DFT results

Calculations on ThS (space group Fm-3m) with DFT-r2SCAN yield an elastic stiffness constant C11 of 300 GPa, an elastic stiffness constant C12 of 35.5 GPa and an elastic stiffness constant C44 of 13.1 GPa. With r2SCAN+rVV10, we obtain for CoBi3 (space group P21/c, #14) an elastic stiffness constant C46 of 7.0 GPa. Calculations on Mg12In6Al (space group R-3) with DFT-r2SCAN yield an elastic stiffness constant C15 of 1.7 GPa. With DFT-r2SCAN, we obtain for Sr2Rh2Al (space group Immm) an elastic stiffness constant C11 of 117 GPa, an elastic stiffness constant C12 of 46.4 GPa, an elastic stiffness constant C13 of 42.5 GPa, an elastic stiffness constant C22 of 78.8 GPa, an elastic stiffness constant C23 of 34.7 GPa and an elastic stiffness constant C33 of 101 GPa. Calculations on La2GaAl (space group Amm2, #38) with DFT-r2SCAN yield an elastic stiffness constant C44 of 16.0 GPa, an elastic stiffness constant C55 of 1.8 GPa and an elastic stiffness constant C66 of 48.4 GPa. Calculations on C14H10N6 (space group P-1, #2) with r2SCAN+rVV10 yield an elastic stiffness constant C11 of 27.3 GPa, an elastic stiffness constant C12 of 11.9 GPa, an elastic stiffness constant C13 of 8.7 GPa, an elastic stiffness constant C22 of 22.2 GPa, an elastic stiffness constant C23 of 10.6 GPa and an elastic stiffness constant C33 of 20.6 GPa. With r2SCAN+rVV10, we obtain for selenium disulfide (space group C2, #5) an elastic stiffness constant C46 of 6.6 GPa. With DFT-r2SCAN, we obtain for Zr12CuIn3 (space group P4/mmm) an elastic stiffness constant C11 of 141 GPa, an elastic stiffness constant C12 of 79.8 GPa, an elastic stiffness constant C13 of 78.4 GPa, an elastic stiffness constant C33 of 141 GPa, an elastic stiffness constant C44 of 57.1 GPa and an elastic stiffness constant C66 of 61.3 GPa.